| formula | space group | case | functional | remark | heat of formation [eV/atom] |
|---|---|---|---|---|---|
| AuGeLiZn2 | No. 107 | - | PET-OMat-S (machine-learned potential) | - | -0.20 |
| Ge2MoNi3Si2 | No. 38 | - | rMS-RPBEl | doubtful: it includes the strain energy of another functional's geometry | -0.20 |
| S5Se3W2Zr2 | No. 156 | - | rev-vdW-DF2 | - | -0.98 |
| CaMg6Pr | No. 187 | - | GGA-PBEsol | - | -0.01 |
| HfNb3O6 | R-3 | - | HSE | doubtful: it includes the strain energy of another functional's geometry | -2.87 |
| CaGeHfO7Si | No. 1 | - | TPSS | doubtful: it includes the strain energy of another functional's geometry | -2.83 |
| TiZrS2Se2 | P-3m1 | - | r2SCAN+D3(BJ) | - | -1.56 |
| Ba2BiSe6Ti | No. 148 | - | r²SCAN | - | -1.34 |
| Ba6Bi3S2 | No. 139 | - | MACE-MPA-0 (machine-learned potential) | - | -1.24 |
| PbCd2Se3 | P3m1 | - | GGA-PBEsol | - | -0.45 |
| Zr4VC3N2 | R-3m | - | r²SCAN | - | -1.35 |
| Eu4Ge4MgZn3 | No. 44 | - | HSE | doubtful: it includes the strain energy of another functional's geometry | -0.52 |
| AlCaF6 | No. 225 | - | GGA-PBEsol | - | -3.14 |
| Ag2BiCs4P | No. 38 | - | WC | doubtful: it includes the strain energy of another functional's geometry | -0.32 |
| Ba2Se3 | P-1 | - | DFT-LDA | - | -1.66 |
| MoNbS8TaZr | No. 25 | - | r²SCAN | doubtful: it includes the strain energy of another functional's geometry | -1.21 |
| AlAuCuGa | No. 216 | - | RPA@r2SCAN | - | -0.03 |
| Al5PdTb | No. 123 | - | GGA-PBEsol | - | -0.56 |
| CaLi2Nb2O7 | No. 139 | - | DFT-LDA | doubtful: it includes the strain energy of another functional's geometry | -3.00 |
| Pb2SeTe | No. 8 | - | r2SCAN-L | doubtful: it includes the strain energy of another functional's geometry | -0.53 |
| GaLaY3Zn3 | No. 166 | R-3m order with 50% unlike pairs | GGA-PBEsol | - | -0.40 |
| AlAs2Ga7Sb6 | No. 160 | - | PET-MAD-S 1.6 (machine-learned potential) | - | -0.27 |
| vanadium ditelluride (VTe2) | No. 187 | - | rev-vdW-DF2 | - | -0.28 |
| As7BiS12 | No. 6 | - | PET-OMat-S+D3(BJ) (machine-learned potential) | - | -0.23 |